Computed values

amorphous phase of In-Ga-Zn-O with 2:3:1 cation stoichiometry, nearest metal to an H on metal at interstitial H (charge -1)
functional: LAK ΔSCF on r2SCAN geometries
remark: not checked against measurements; a learned potential made the glass; some sites include a lasting rearrangement of the glass; most sites probably have a lower form
1σ of the Zn 2p CLS (N = 6 sites with Zn as that atom): 0.40 eV

amorphous InGaZnO4, metal atom (of those within 4 Å) whose 1s level changes most at interstitial H (charge +1)
functional: HSE06 ΔSCF on r2SCAN geometries
remark: not checked against measurements; a learned potential made the glass; some sites aren't minima in HSE06; some sites include a lasting rearrangement of the glass
1σ of the Zn 2p CLS (N = 27 sites with Zn as that atom): 0.33 eV